DFT results

At the GGA-PBEsol level, ordered RbI₀.₅Cl₀.₅ [Amm2] shows a longitudinal wave velocity of the polycrystalline aggregate of 2.448 km/s, a polycrystalline shear wave velocity of 1.324 km/s and a θ_D from the mean sound velocity of 127.0 K.
According to GGA-PBEsol, Zr2Ti2CoIrSi4 [C222] has a longitudinal wave velocity of the polycrystalline aggregate of 6.018 km/s, a polycrystalline shear wave velocity of 2.981 km/s and a θ_D from the mean sound velocity of 401.0 K.
According to HSE, CsK3Au2Bi2 [Pm] has a longitudinal wave velocity of the polycrystalline aggregate of 1.984 km/s, a polycrystalline shear wave velocity of 1.025 km/s and a θ_D from the mean sound velocity of 101.2 K.
At the r²SCAN level, SnSi₅ [Imm2] shows a longitudinal wave velocity of the polycrystalline aggregate of 7.094 km/s, a polycrystalline shear wave velocity of 4.256 km/s and a θ_D from the mean sound velocity of 498.8 K.
According to PET-OMat-S (machine-learned potential), SnRuHf [F-43m] has a longitudinal wave velocity of the polycrystalline aggregate of 3.719 km/s, a polycrystalline shear wave velocity of 1.113 km/s and a θ_D from the mean sound velocity of 136.2 K.
According to GGA-PBEsol, TlLiC [F-43m] has a longitudinal wave velocity of the polycrystalline aggregate of 4.226 km/s, a polycrystalline shear wave velocity of 2.536 km/s and a θ_D from the mean sound velocity of 346.4 K.
At the SevenNet-l3i5 (machine-learned potential) level, Sc₂LaBaO₆ [Fm-3m] shows a longitudinal wave velocity of the polycrystalline aggregate of 6.429 km/s, a polycrystalline shear wave velocity of 3.312 km/s and a θ_D from the mean sound velocity of 455.7 K.
At the GGA-PBEsol level, ordered InTe₀.₂₅S₀.₇₅ [Pm] shows a longitudinal wave velocity of the polycrystalline aggregate of 3.208 km/s, a polycrystalline shear wave velocity of 1.861 km/s and a θ_D from the mean sound velocity of 209.5 K.
At the GGA-PBEsol level, LaAg4In [Cmmm] shows a longitudinal wave velocity of the polycrystalline aggregate of 3.879 km/s, a polycrystalline shear wave velocity of 1.959 km/s and a θ_D from the mean sound velocity of 236.4 K.
According to GGA-PBEsol, GaAl₂Ag₃Se₆ [P31m] has a longitudinal wave velocity of the polycrystalline aggregate of 4.094 km/s, a polycrystalline shear wave velocity of 1.944 km/s and a θ_D from the mean sound velocity of 236.0 K.
According to GGA-PBEsol, Ca2HfZrSbP3 [Pm] has a longitudinal wave velocity of the polycrystalline aggregate of 5.127 km/s, a polycrystalline shear wave velocity of 2.951 km/s and a θ_D from the mean sound velocity of 348.7 K.
According to PET-MAD-S 1.6 (machine-learned potential), VGaBa₂O₆ [Fm-3m] has a longitudinal wave velocity of the polycrystalline aggregate of 6.822 km/s, a polycrystalline shear wave velocity of 3.968 km/s and a θ_D from the mean sound velocity of 567.9 K.
According to GGA-PBEsol, Sn3Si5GeC3 [Cm] has a longitudinal wave velocity of the polycrystalline aggregate of 6.375 km/s, a polycrystalline shear wave velocity of 3.738 km/s and a θ_D from the mean sound velocity of 469.8 K.
According to MACE-MPA-0 (machine-learned potential), SnCo₄Ag [F-43m] has a longitudinal wave velocity of the polycrystalline aggregate of 4.654 km/s, a polycrystalline shear wave velocity of 2.186 km/s and a θ_D from the mean sound velocity of 307.2 K.
According to HISS, CrCs₂F₅ [P4/mmm] has a longitudinal wave velocity of the polycrystalline aggregate of 3.389 km/s, a polycrystalline shear wave velocity of 1.931 km/s and a θ_D from the mean sound velocity of 228.8 K.
According to GGA-PBEsol, Sr₃BaRa₂Se₆ [Cm] (remark: doubtful: it relaxed to a cell whose proportions differ from the given one's by over 8%) has a longitudinal wave velocity of the polycrystalline aggregate of 3.656 km/s, a polycrystalline shear wave velocity of 2.097 km/s and a θ_D from the mean sound velocity of 215.3 K.